Simulation summary

Calculations on GaBrI2 (space group P-1, triclinic) (at a pressure of 4 GPa) with MS-PBEl yield a calculated minimum direct band gap of 2.008 eV.

Calculations on BiIrHf (space group F-43m, cubic) (same cell size and shape as HfCoBi) with DFT-HSE06 yield a calculated minimum direct band gap of 1.315 eV.

Calculations on CaHgCl2 (space group R-3m) (+2.25% shear strain between [0001] and [11-20]) with DFT-HSE06 yield a calculated minimum direct band gap of 3.922 eV.

With HSE06+D3(BJ), we obtain for InSiTe2S (space group C2, monoclinic) (at a pressure of 0.5 GPa) a calculated minimum direct band gap of 1.490 eV.